Substitutional vanadium on the Zn site in wurtzite zinc monoxide in P63mc, No. 186 (μ_tot(q = +3) = 0 μB, μ_tot(q = +2) = 1 μB) was studied in HISS (remark: such values missed their lab check), where its E(q = +3, Req of q = +2) − E(q = +3, Req of q = +3) equals 1.22 eV, its Huang–Rhys factor on the q = +3 potential energy surface, starting from the q = +2 structure equals 28, its ħΩ (charge +3, +3/+2 configuration coordinate) equals 40 meV, its E(q = +2, Req of q = +3) − E(q = +2, Req of q = +2) equals 1.31 eV, its Huang–Rhys factor on the q = +2 potential energy surface, starting from the q = +3 structure equals 31 and its ħΩ (charge +2, +3/+2 configuration coordinate) equals 40 meV.